DFT results

Within PBEsol ΔSCF on r2SCAN+rVV10 geometries, a surface Ta atom (bonded to 3 N, and to Cl and Hf of the adsorbate; level with the adsorbate-free surface's top heavy atom; one of 2 alike) beside reacted HfCl4 (split into Cl2Hf (on Ta) and 2 × Cl (on Ta)) on bare θ-TaN(0001), ending in Ta (coverage 1.12 per nm²) (remark: its lab check passed, but had no case like this; the surface is metastable, as it has a lower form; other products may be lower) is found to have a Ta 4f7/2 CLS relative to the substrate component of -0.90 eV.
Within HSE06 ΔSCF on r2SCAN+rVV10 geometries, a surface Ta atom (bonded to 5 O, and to O of the adsorbate; 1.9 Å below the adsorbate-free surface's top heavy atom) beside intact adsorbed MoO2Cl2 on a-Ta$_{2}$O$_{5}$ functionalized with OH at 4.7 groups/nm² (surface coverage 0.79 nm⁻²) (remark: its lab check passed, but had no case like this; one small patch, and a learned potential made the glass; the surface is metastable, as it has a lower form; less sure for a transition metal in a compound) is found to have a Ta 4f7/2 CLS relative to the substrate component of -0.04 eV.
Within PBEsol ΔSCF on r2SCAN+rVV10 geometries, a Ta atom (in Br5Ta; bonded to 5 Br, and to O of the surface) of reacted TaBr5 (turned into Br5HOTa (with OH from the slab, with no bond to the surface)) on hydroxylated α-Al2O3(0001), with 15.3 bridging OH per nm² (coverage 0.73 per nm²) (remark: not checked against measurements; other products may be lower; less sure, as electrons probably drifted into a level that the hole pulls down; less sure for a transition metal in a compound) is found to have an E$_{B}$(Ta 4f7/2) − E$_{B}$(Ta 4f7/2 of Ta bonded to 5 Br in gas-phase TaBr$_{5}$) of -2.58 eV.